Computed values

Calculations on an In atom (bonded to 5 O; to 6 O without the defect; 2.46 Å from the defect) at an O vacancy with one H 3.6 Å away (charge -1; as H on metal; the missing O was bonded to 2 In, 1 Ga and 1 Zn; the metals nearest to the vacant site are Zn at 1.8 Å, In at 1.8 Å, Zn at 2.5 Å, In at 2.7 Å and In at 3.5 Å) in amorphous indium gallium zinc oxide with an atomic ratio of In:Ga:Zn = 4:1:1 with r²SCAN (remark: such values missed their lab check, which had only other elements; a learned potential made the glass; it may ionize in a larger cell; metals trap two of the electrons, and in HSE06 such forms are almost never as stable as charge +1) yield a ¹¹⁵In nuclear quadrupole coupling constant (C_Q) of 308 MHz and an EFG tensor asymmetry of 0.29.

With LAK on r²SCAN geometries, we obtain for an In atom (bonded to 6 O; 3.38 Å from the defect) at an O vacancy holding two H (charge 0; as two H on metals; the missing O was bonded to 4 In; nearest metals In at 2.2 Å, In at 2.2 Å, In at 2.3 Å, In at 2.4 Å and Ga at 3.7 Å) in a-InGaO (In:Ga = 2:1) (remark: such values missed their lab check, which had only other elements; a learned potential made the glass; the sign means little, as η is near 1) a ¹¹⁵In nuclear quadrupole coupling constant (C_Q) of -93 MHz.

With r²SCAN, we obtain for an In atom (bonded to 5 O; 3.85 Å from the defect) at an O vacancy with one H 2.8 Å away (charge -1; as H on metal; the missing O was bonded to 3 In; the metals nearest to the vacant site are In at 1.5 Å, In at 1.9 Å, In at 2.3 Å, In at 2.8 Å and In at 3.4 Å) in a-InZnO (In:Zn = 5:1) (remark: such values missed their lab check, which had only other elements; a learned potential made the glass; metals trap two of the electrons, and in HSE06 such forms are almost never as stable as charge +1) a ¹¹⁵In nuclear quadrupole coupling constant (C_Q) of 85 MHz and an EFG tensor asymmetry of 0.46.

Calculations on an In atom (bonded to 5 O and 1 H; to 5 O without the defect; 1.86 Å from the defect) at interstitial H (charge -1; as H on metal; nearest metals In at 1.8 Å, In at 1.9 Å, Ga at 2.6 Å, Ga at 3.0 Å and Ga at 3.1 Å) in amorphous In-Ga oxide (In:Ga = 1:2) with HSE06 on r²SCAN geometries (remark: such values missed their lab check, which had only other elements; a learned potential made the glass; usually not the lowest form at this charge; includes a lasting rearrangement of the glass) yield a ¹¹⁵In nuclear quadrupole coupling constant (C_Q) of 234 MHz.

With HSE06 on r²SCAN geometries, we obtain for an In atom (bonded to 5 O and 1 H; to 6 O without the defect; 2.27 Å from the defect) at an O vacancy holding one H (charge +1; as H on metal; the missing O was bonded to 4 In; nearest metals In at 1.9 Å, In at 2.4 Å, In at 2.4 Å, In at 2.8 Å and Zn at 3.5 Å) in a-InZnO (In:Zn = 2:1) (remark: such values missed their lab check, which had only other elements; a learned potential made the glass) a ¹¹⁵In nuclear quadrupole coupling constant (C_Q) of 282 MHz.

Calculations on an In atom (bonded to 4 O and 1 H; to 6 O without the defect; 1.94 Å from the defect) at an O vacancy with one H 2.2 Å away (charge -1; as H on metal; the missing O was bonded to 1 In and 2 Ga; the metals nearest to the vacant site are Ga at 1.0 Å, Ga at 1.8 Å, In at 2.7 Å, In at 3.0 Å and Zn at 3.4 Å) in amorphous indium gallium zinc oxide with an atomic ratio of In:Ga:Zn = 2:1:1 with HSE06 on r²SCAN geometries (remark: such values missed their lab check, which had only other elements; a learned potential made the glass; metals trap two of the electrons, and in HSE06 such forms are almost never as stable as charge +1; the sign means little, as η is near 1) yield a ¹¹⁵In nuclear quadrupole coupling constant (C_Q) of -217 MHz.

With LAK on r²SCAN geometries, we obtain for an In atom (bonded to 6 O; 2.79 Å from the defect) at interstitial H (charge +1; as a hydroxyl; nearest metals In at 2.3 Å, In at 2.5 Å, In at 2.6 Å, Zn at 2.7 Å and In at 2.8 Å) in amorphous In-Ga-Zn oxide (In:Ga:Zn = 3:2:1) (remark: such values missed their lab check, which had only other elements; a learned potential made the glass) a ¹¹⁵In nuclear quadrupole coupling constant (C_Q) of 226 MHz.

Calculations on an In atom (bonded to 6 O at 2.09 to 2.58 Å) in amorphous indium gallium zinc oxide with an atomic ratio of In:Ga:Zn = 10:1:1 (pristine, quenched model 6) with HSE06 on r²SCAN geometries (remark: such values missed their lab check, which had only other elements; a learned potential made the glass) yield a ¹¹⁵In nuclear quadrupole coupling constant (C_Q) of 300 MHz.

Calculations on an In atom (bonded to 6 O at 2.10 to 2.28 Å) (the higher in coupling of 2 such) in a-In$_2$O$_3$ (pristine, quenched model 7) with HSE06 on r²SCAN geometries (remark: such values missed their lab check, which had only other elements; a learned potential made the glass) yield a ¹¹⁵In nuclear quadrupole coupling constant (C_Q) of -141 MHz.

With LAK on r²SCAN geometries, we obtain for an In atom (bonded to 6 O; 3.45 Å from the defect) at an O vacancy holding one H (charge -1; as H on metal; the missing O was bonded to 3 In and 1 Ga; nearest metals In at 1.9 Å, In at 2.0 Å, Ga at 2.1 Å, In at 2.7 Å and Ga at 3.7 Å) in a-InGaO (In:Ga = 3:1) (remark: such values missed their lab check, which had only other elements; a learned potential made the glass; it may ionize in a larger cell; metals trap two of the electrons, and in HSE06 such forms are almost never as stable as charge +1; the sign means little, as η is near 1) a ¹¹⁵In nuclear quadrupole coupling constant (C_Q) of -86 MHz.

Calculations on an In atom (bonded to 6 O; 2.56 Å from the defect) at interstitial H (charge +1; as a hydroxyl; nearest metals Ga at 2.2 Å, Ga at 2.5 Å, In at 2.6 Å, Ga at 2.8 Å and Ga at 3.0 Å) in amorphous In-Ga oxide (In:Ga = 1:5) with r²SCAN (remark: such values missed their lab check, which had only other elements; a learned potential made the glass) yield a ¹¹⁵In nuclear quadrupole coupling constant (C_Q) of 67 MHz and an EFG tensor asymmetry of 0.68.

With HSE06 on r²SCAN geometries, we obtain for an In atom (neighbours O at 2.10, 2.11, 2.20 and 2.21 Å; H at 1.82 Å; nearest metal In at 3.24 Å; 1.82 Å from the defect) at an O vacancy with one H 3.9 Å away (charge +1; as H on metal; the missing O was bonded to 1 In and 3 Zn; the metals nearest to the vacant site are Zn at 2.0 Å, Zn at 2.1 Å, Zn at 2.4 Å, In at 2.5 Å and In at 3.0 Å) in amorphous indium gallium zinc oxide with an atomic ratio of In:Ga:Zn = 3:1:1 (remark: such values missed their lab check, which had only other elements; a learned potential made the glass) a ¹¹⁵In nuclear quadrupole coupling constant (C_Q) of -124 MHz and an EFG tensor asymmetry of 0.67.